amorphous multicomponent oxide with In, Ga and Zn cations in a mole ratio of 5:1:3, O atom (bonded to 4 In; to 3 In without the defect; 3.79 Å from the defect) at an O vacancy holding one H (charge -1; as H on metal; the missing O was bonded to 3 In and 1 Zn; nearest metals In at 1.7 Å, Zn at 2.1 Å, In at 2.5 Å, In at 2.6 Å and In at 3.4 Å) | HSE06 on r²SCAN geometries (remark: such values missed their lab check; a learned potential made the glass; it may ionize in a larger cell; metals trap two of the electrons, and in HSE06 such forms are almost never as stable as charge +1) | ¹⁷O quadrupole coupling constant (C_Q): 2.40 MHz